- Ni₂AuSn₄ in R3̄m, structure optimized with r2SCAN: r²SCAN with spin–orbit coupling + Boltzmann transport with a constant mean free path (remark: not checked against measurements) transverse orbital magnetoresistance Δρ/ρ at Bλ = 100 T nm (averaged over three axes) 1.4 %, transverse orbital magnetoresistance Δρ/ρ at Bλ = 1000 T nm (averaged over three axes) 46 %, orbital Δρ∥/ρ0 averaged over three axes at Bℓ = 100 T·nm 0.85 %, orbital Δρ∥/ρ0 averaged over three axes at Bℓ = 1000 T·nm 26 %
- gas-phase dissociative electron attachment e⁻ + GaCl2(OPh) → GaCl2 + OPh⁻: PBE0-D3(BJ)//ωB97X-D3(BJ) (remark: not checked against measurements) Eth (thermochemical, 0 K) 0.59 eV
- amorphous phase of In-Ga-Zn-O with 1:1:4 cation stoichiometry, Zn atom (bonded to 5 O; 3.94 Å from the defect) at interstitial H (charge -1; as H on metal; nearest metals Ga at 1.5 Å, Ga at 2.3 Å, Zn at 2.5 Å, Zn at 3.0 Å and Ga at 3.1 Å): r2SCAN (remark: such values missed their lab check; a learned potential made the glass; usually not the lowest form at this charge) nuclear quadrupole coupling constant C_Q of ⁶⁷Zn 15.0 MHz, asymmetry parameter η of the electric field gradient tensor 0.44
- sinoite (Si₂N₂O), B_Si, charge 0, spin 1/2, about C1 symmetry, nucleus: N with 1 B at 1.70 Å and 2 Si at 1.79 to 1.81 Å, with the most spin: PBEsol on HSE06 geometries ¹⁴N Fermi contact hyperfine constant 14.4 MHz, dipolar hyperfine coupling T of ¹⁴N (A∥ = A_iso + 2T) 24.5 MHz, CQ(¹⁴N) 1.60 MHz, Voronoi spin population of the atom 0.520 electrons
- 4H-SiC in P6₃mc, Hᵢ–N_C center, 4H polytype, charge 0, Cs symmetry, local vibrational mode: the 3rd highest of 4: RPBE at r²SCAN's lattice harmonic frequency 1292 cm^-1
- gaseous HfF4(OMe2), name: (dimethyl ether)tetrafluorohafnium: ωB97M-V//ωB97X-D3(BJ) energy change of the cation on relaxation from the neutral geometry (cation consists of weakly bound fragments) -1.22 eV
- dissociative electron attachment to gas-phase Cd(OH)₂ producing Cd(OH)⁻ and OH: CCSD(T)//ωB97X-D3(BJ) (remark: not checked against measurements) Eth (thermochemical, 0 K) 1.72 eV
- gas-phase dissociation TeHMe⁺ → TeH + CH3⁺: ωB97M-V//ωB97X-D3(BJ) (remark: not checked against measurements) energy of dissociation at 0 K 3.58 eV
- amorphous indium-gallium oxide (1:2 In:Ga), In atom (with a share of the trapped electrons; neighbours O at 2.10, 2.17, 2.18, 2.23 and 2.38 Å; nearest metal Ga at 3.06 Å; 2.55 Å from the defect) at interstitial H (charge -1; as a hydroxyl; nearest metals Ga at 2.5 Å, In at 2.6 Å, Ga at 2.7 Å, In at 2.7 Å and In at 3.5 Å): LAK ΔSCF on r²SCAN geometries (remark: not checked against measurements; a learned potential made the glass; metals trap two of the electrons, and in HSE06 such forms are almost never as stable as charge +1; includes a lasting rearrangement of the glass; without the cell's charged background, about 0.2 eV higher per unit of positive charge) In 3d core-level shift (CLS) from the mean In binding energy in the pristine film -0.41 eV
- gas-phase dissociative electron attachment e⁻ + iPr-fmd → (CH3)2CHNCNCH(CH3)2 + H⁻, parent molecule: the neutral radical of the N,N'-diisopropylformamidinato ligand: CCSD(T)//ωB97X-D3(BJ) (remark: not checked against measurements) Eth (thermochemical, 0 K) 0.72 eV
- amorphous TiO2, reaction Ti-O + H2O → Ti-OH + H-O of one molecule with one Ti-O bond, at one 1.92 Å bond picked as typical, with the attacked Ti bonded to 6 O, and the leaving O to 3 Ti at angles of 97° and 155° to the bond: r²SCAN+rVV10 (remark: a learned potential made the glass) computed Γ-point band gap of the cell before the molecule is introduced 3.00 eV, computed Γ–Γ gap of the periodic cell at the reactant-complex geometry 2.90 eV
- elementary step Ta(NH₂)Cl₃(ad) → TaCl₃(ad) + NH₂(ad) on ε-TaN(101̄1) terminated by N atoms: harmonic transition-state theory on rev-vdW-DF2 (remark: this method missed its lab check on barriers) log10 of the rate constant of the forward reaction in s⁻¹ at 200 °C 7.9, log10 of the rate constant of the forward reaction in s⁻¹ at 300 °C 8.8, log10 of the rate constant of the forward reaction in s⁻¹ at 400 °C 9.5, log10 kb (s⁻¹ per site, unit coverages) at 300 °C 4.8
- layered hexagonal (held flat) Al0.75Sc0.25N with Y on 8.33% of the cation sites, clamped to the wurtzite phase's (0001) plane at +3% biaxial strain, one quasi-random Al32Sc12Y4N48 cell: r2SCAN (remark: not checked against measurements) a-axis length 3.385 angstrom, unit-cell dimension along the c axis 4.440 angstrom
- chlorine-assisted activation HI* + Cl* → HCl* + I* on Ru(0001) precovered with 7.9 Cl per nm², surface cell area 1.02 nm²: RPBE//rev-vdW-DF2 (remark: the barrier may be too high, as the path starts above the reactants' lowest state) reverse activation energy relative to the separately adsorbed products 2.07 eV
- amorphous SiO₂ sandwiched between TaN(001) electrodes with 4.0 additional O atoms/nm², O atom (bonded to 2 Si at 1.61 to 1.63 Å with an angle of 146°; 5.3 Å into the amorphous SiO2 from the electrode's outer plane) in a stack: LAK ΔSCF on r²SCAN geometries (remark: atoms' shifts narrowly missed their lab check; one small model of the interface; the shift's zero is unsure by a few tenths of an eV) O 1s binding energy shift relative to the average in amorphous SiO₂ at 3 to 5.5 Å from the metal 0.19 eV
- bare Cu(111) surface relative to amorphous HfO₂ with 6.7 OH nm⁻², initial uptake of methoxo(methyl)bis(methylcyclopentadienyl)hafnium after the inhibitor pyridine (100 Pa; a full layer wherever it stays), at 10 Pa precursor: transition-state theory on r²SCAN+rVV10 (no better than guessing on published processes) (remark: this method missed its lab check on sticking probabilities; first steps on ideal surfaces, not a film's selectivity; one patch of a glass that a learned potential made; the limits are for a further step that takes 1 s or no time; this approach missed its lab check on selectivity; uptake on Cu(111) may be too low; uptake on HfO2 may be too low) lower bound on the uptake rate on Cu(111) relative to that on HfO₂ at 150 °C, as log10 -69.2, lower bound on the uptake rate on Cu(111) relative to that on HfO₂ at 350 °C, as log10 -2.9, upper limit of the log10 uptake-rate ratio Cu(111)/HfO₂ at 150 °C -67.9, upper limit of the log10 uptake-rate ratio Cu(111)/HfO₂ at 350 °C 1.4
- otherwise hydrogen-covered silicon (001)-(2×1) surface, reaction SiHCl3(g) → SiHCl2* + Cl* (dissociative adsorption) at the two atoms of one dimer (bare Si and bare Si), 2.36 nm² surface cell: transition-state theory on r²SCAN+rVV10 (remark: this method missed its lab check on barriers) log10 of the gas-surface reaction rate in s⁻¹ per free site at a reactant gas pressure of 1 Torr and 400 °C 1.9, log10 of the gas-surface reaction rate in s⁻¹ per free site at a reactant gas pressure of 1 Torr and 600 °C 1.8, log10 of the gas-surface reaction rate in s⁻¹ per free site at a reactant gas pressure of 1 Torr and 800 °C 1.8, log10 of the gas-surface reaction rate in s⁻¹ per free site at a reactant gas pressure of 1 Torr and 1000 °C 1.8, log10 of the rate coefficient in s⁻¹ for crossing the barrier out of the adsorbed state at 400 °C 10.5, log10 of the rate coefficient in s⁻¹ for crossing the barrier out of the adsorbed state at 600 °C 10.8
- bare (111) face of Pt, one impact of a neutral 14.3 eV Xe atom, approach at 45° from perpendicular, extrapolated incoming path passing two first-layer Pt atoms at 1.34 and 1.03 Å, target temperature 0 K, depth increasing inward from the highest host atom: r²SCAN molecular dynamics (remark: one trajectory, not a mean) Ek(slab) after 296.4 fs 2.19 eV
- single F-for-O substitution in an amorphous oxide with cation composition In:Ga:Zn = 4:1:1, site: O, original coordination: 3 In (2.11, 2.11, 2.11 Å), Fermi level: CBM, reference states: ½F₂ and ½O₂: HSE06 (remark: a learned potential made the glass; not checked against measurements; one site in one model; may include the glass's own relaxation; in a larger cell the conduction band may take its electrons) formation energy at charge -1 0.76 eV
- Cl on O's site in amorphous InGaZnO4, at an O site originally bonded to In at 2.06 Å, Zn at 2.16 Å, In at 2.21 Å, In at 2.24 Å, Fermi level at the conduction band minimum, against ½Cl2 and ½O2: HSE06 (remark: a learned potential made the glass; not checked against measurements; one site in one model; the ion has left its site, so it's more like an interstitial near a neutral vacancy; includes a lasting rearrangement of the glass) formation energy at charge -1 2.65 eV
- one added water molecule (whole or as two hydroxyls) in amorphous In-Ga oxide (In:Ga = 3:1), at a site beside a void where it rests at charge 0 as two hydroxyls, with O bonded to Ga at 1.85 Å, In at 2.14 Å, and O bonded to In at 2.13 Å, In at 2.63 Å: HSE06 (remark: a learned potential made the glass; not checked against measurements, and a related check on crystals missed; one site in one model) energy of the hydroxyl pair with respect to the undissociated molecule -0.10 eV
- α-cristobalite SiO2(101) with 4.9 single silanols per nm², etch step (*O)3Hf(OH) + HCl(g) → (*O)3HfCl + H2O(g) (HCl replacing OH; Hf in place of the reacting Si atom), 1.63 nm² cell: HSE06-D3(BJ)//r²SCAN+rVV10 (remark: not checked against measurements) reaction energy from separated reactants to separated products -0.46 eV, energy of the adsorbed products relative to the separated reactants -1.06 eV, desorption energy of the gas-phase product 0.60 eV
- amorphous gallium-zinc oxide (1:5 Ga:Zn), Ga atom (bonded to 4 O at 1.80 to 1.86 Å), defect-free, melt-quenched sample 1: r2SCAN (remark: such values missed their lab check; a learned potential made the glass) quadrupole interaction constant C_Q of the ⁷¹Ga nucleus 17.9 MHz, asymmetry parameter η of the electric field gradient tensor 0.54
- SiHCl3 adsorbed on bare NiSi(010), in the setting Pnma, whose b is the shortest axis, coverage 0.89 per nm², intact: r²SCAN+rVV10 (remark: the thin slab distorts; the surface is metastable, as it has a lower form; at best metastable, as a reacted form is lower in r2SCAN+rVV10) net Bader charge of the adsorbate -1.00 e, work function change upon adsorption 0.29 eV
- gas-phase reaction Ti(OMe)4 + NH3 → Ti(NH2)(OMe)3 + MeOH: ωB97M-V//PBE0-D3(BJ) in PySCF (remark: not checked against measurements; the saddle lies below the separated products; the barrier from the reactants' complex may be much higher) HTS − ΣH(separated reactants) at 298 K, one step 48.8 kJ mol⁻¹
- hydroxylated (1̄11) face of monoclinic-phase HfO₂ bearing 2.3 terminal and 2.3 bridging OH groups per square nanometer, Si atom (bonded to 3 O and C, and to O of the surface) of intact adsorbed (3-aminopropyl)triethoxysilane, coverage 0.76 × 10¹⁴ cm⁻²: PBEsol ΔSCF on r²SCAN+rVV10 geometries (remark: not checked against measurements; partly dissociated, with a bond stretched by over 18%; a bond of the surface opens) core-level Si 2p3/2 binding-energy shift (relative to Si bonded to 3 O and C in gaseous APTES) -0.21 eV
- reaction TiCl4* + Si* → TiCl3* + SiCl* on Si-terminated C49-TiSi2(021) (axes a < c < b): harmonic transition-state theory on RPBE//rev-vdW-DF2 (remark: the surface itself rearranges; the barrier may be too low, as DFT didn't follow the whole path; DFT didn't follow the whole path) log10 kb (s⁻¹ per site, unit coverages) at 300 °C 3.5
- AlCl3* dissociation to AlCl2* + Cl* at the (110) surface of tungsten: harmonic transition-state theory on RPBE//rev-vdW-DF2 (remark: it probably has a faster way to split) log10 of the rate constant of the forward reaction in s⁻¹ at 200 °C 11.1, log10 of the rate constant of the forward reaction in s⁻¹ at 300 °C 11.4, log10 of the rate constant of the forward reaction in s⁻¹ at 400 °C 11.6, log10 of the reactive sticking probability at 300 °C 0.0
- WSi₂ in I4/mmm, free-standing [100] nanowire (d = 1.65 nm), 51 atoms per unit cell, composition W₁₇Si₃₄, T = 300 K, transport along the wire axis: PBEsol + non-self-consistent spin-orbit coupling on rescaled r²SCAN geometries (remark: not checked against measurements; functionals differ widely on its moments; the k-mesh may miscount a channel) ballistic conductance Gb with EF shifted by -0.2 eV 9.20 G₀, ballistic conductance Gb with EF shifted by -0.1 eV 9.50 G₀, ballistic conductance Gb with EF shifted by +0.1 eV 6.28 G₀, ballistic conductance Gb with EF shifted by +0.2 eV 6.13 G₀
- first transition state in the aqueous cleavage of the Si-N bond of SiF3-NHSiH3 (a cluster model of silicon nitride) by HF with H3PO4, 3 further explicit waters, etchant at 1 mol/L, its parts already together, associative path; at this point: Si-F forms and H transfer: B3LYP-D4/C-PCM Si–N_LG distance (LG: leaving group) 1.665 angstrom, magnitude of the imaginary wavenumber 89 cm^-1, d(Si–F) of the forming bond 2.687 angstrom, angle between the forming bond and the leaving-group bond 78 °
- reaction OH* → H* + O* on Al-terminated RuAl(100) precovered with 20.5 O per nm², surface cell area 1.07 nm²: optB88-vdW//rev-vdW-DF2 (remark: the same calculation in rev-vdW-DF2 missed its lab check on clean surfaces' barriers; the surface itself rearranges; the layer rearranges into a higher form than its reference, and a lower one may exist; an adsorbed state may be short-lived; the layer has a lower arrangement that the search missed; the barrier may be too high, as the path starts above the reactants' lowest state; the saddle has no imaginary mode on a rigid slab; may include a further rebuilding of the surface) activation energy from the adsorbed reactant 2.84 eV
- CCCC on Al/Sc-terminated Al₃Sc(111): rev-vdW-DF2 (remark: this method missed its lab check) formation energy with CH₄(g) and H₂(g) as reference states 6.94 eV